Calculated properties

Within TASK, a P vacancy near the interface of HfO2 on In-terminated InP(001) (8.0 Å into the InP from interface 1, the upper cation-terminated (001) face of InP against HfO2, at a site bonded to 4 In) (remark: one site in one model; a metastable level in HSE06; not converged with the cell's size; the same calculation in HSE06 missed its lab check) is found to have a thermodynamic charge-state transition energy (+3/+2) from the valence band top of InP of 0.11 eV and a thermodynamic charge-state transition energy (+1/0) from the valence band top of InP of 1.02 eV.
Within DFT-r2SCAN, In on P's site near the interface of Al2O3 on In-terminated InP(001) (1.1 Å into the InP from interface 2, the lower cation-terminated (001) face of InP against Al2O3, at a site bonded to 4 In) (remark: one site in one model; one charge is only metastable; includes a wider rearrangement of the stack; the same calculation in HSE06 missed its lab check) is found to have a thermodynamic charge-state transition energy (+3/+2) from the valence band top of InP of -0.09 eV, a thermodynamic charge-state transition energy (0/-1) from the valence band top of InP of 1.05 eV and a thermodynamic charge-state transition energy (-1/-2) from the valence band top of InP of 1.31 eV.